{"formula": "Mg6Ag5Sn", "sg": "C2/m", "case": "neutral point defect V_Ag (site 3 of 3), 24-atom supercell", "xc": "MS-B86bl", "DOS near EF (about ±0.4 eV) [states/eV per atom]": 0.296}
{"formula": "Nb4Pd5", "sg": "I4/mmm", "case": "neutral point defect V_Pd (next to 6 Nb and 6 Pd), 27-atom supercell", "xc": "hybrid DFT (HSE06)", "DOS near EF (about ±0.4 eV) [states/eV per atom]": 0.573}
{"formula": "Co2AlSi2", "sg": "P-3m1", "case": "point defect Ir_Co, 1/18 substitution", "xc": "HSEsol", "DOS near EF (about ±0.4 eV) [states/eV per atom]": 0.234}
{"formula": "Mg5Pt6Al", "sg": "Immm", "case": "Fe substituting for Pt (13-fold site), 1 in 12", "xc": "hybrid DFT (HSE06)", "DOS near EF (about ±0.4 eV) [states/eV per atom]": 0.209, "near-EF spin polarization [%]": -9.03, "total magnetic moment per cell [Bohr magnetons]": 2.746, "maximum site-projected spin moment [Bohr magnetons]": 3.227}
{"formula": "Ta2TiSi3C6", "sg": "P3m1", "case": "B substituting for C (site 5 of 6), 1 in 18", "xc": "hybrid DFT (HSE06)", "remark": "doubtful: the cell isn't fully relaxed", "DOS near EF (about ±0.4 eV) [states/eV per atom]": 0.217}
{"formula": "Sr3TaTi2O9", "sg": "P-3m1", "case": "neutral O vacancy (next to 2 Ti), 30-atom cell", "xc": "HISS+SOC", "DOS near EF (about ±0.4 eV) [states/eV per atom]": 0.190}
{"formula": "In3Se4", "sg": "P-43m", "case": "point defect S_Se, 1/16 substitution", "xc": "optPBE-vdW", "DOS near EF (about ±0.4 eV) [states/eV per atom]": 0.346}
{"formula": "SrCaAg", "sg": "P-1", "xc": "MS-B86bl", "DOS near EF (about ±0.4 eV) [states/eV per atom]": 0.782}
{"formula": "Sc4Rh2Ga", "sg": "R-3m", "xc": "HISS", "DOS near EF (about ±0.4 eV) [states/eV per atom]": 0.371}
{"formula": "Sc6Ru5", "sg": "Immm", "xc": "BEEF-vdW", "DOS near EF (about ±0.4 eV) [states/eV per atom]": 0.736}
{"formula": "TiRh2Sn", "sg": "I4/mmm", "xc": "optPBE-vdW", "DOS near EF (about ±0.4 eV) [states/eV per atom]": 0.626}
{"formula": "Ti6Ni7Al16", "sg": "Fm-3m", "case": "neutral point defect V_Al (12-fold site), 29-atom supercell", "xc": "hybrid DFT (HSE06)", "DOS near EF (about ±0.4 eV) [states/eV per atom]": 0.272}
{"formula": "BaMgCu2", "sg": "P63/mmc", "case": "point defect Ag_Cu, 1/16 substitution", "xc": "N12", "DOS near EF (about ±0.4 eV) [states/eV per atom]": 0.521}
{"formula": "HfPd5Zn", "sg": "P4/mmm", "case": "neutral point defect Zn_Hf, 28-atom supercell", "xc": "DFT (r2SCAN)", "DOS near EF (about ±0.4 eV) [states/eV per atom]": 0.546}
{"formula": "Ba3Sr4", "sg": "I4/mmm", "case": "point defect La_Sr (next to 6 Ba and 8 Sr), 1/20 substitution", "xc": "DFT (PBEsol)", "DOS near EF (about ±0.4 eV) [states/eV per atom]": 1.410}
{"formula": "Sr2Ca6Ir", "sg": "Fm-3m", "case": "point defect La_Ca, 1/24 substitution", "xc": "hybrid DFT (HSE06)", "DOS near EF (about ±0.4 eV) [states/eV per atom]": 0.766}